Simulation summary

formula  symmetry  theory  result
MnNiIrGa  I-4m2  r2SCAN meta-GGA  number of electrons in occupied 3d states per Mn atom 5.6; centre of gravity of the occupied Mn 3d states with respect to the Fermi energy -3.16 eV; number of electrons in occupied 3d states per Ni atom 8.9; centre of gravity of the occupied Ni 3d states with respect to the Fermi energy -1.94 eV; number of electrons in occupied 5d states per Ir atom 8.2; centre of gravity of the occupied Ir 5d states with respect to the Fermi energy -3.31 eV
CsLuS2 (cesium lutetium sulfide)  R-3m  r2SCAN+rVV10  number of electrons in occupied 5p states per Cs atom 5.9; occupied Cs 5p band center relative to the valence band maximum -8.25 eV; number of electrons in occupied 5d states per Lu atom 1.8; number of electrons in occupied 4f states per Lu atom 14; occupied Lu 4f band center relative to the valence band maximum -3.57 eV; number of electrons in occupied 3p states per S atom 4.9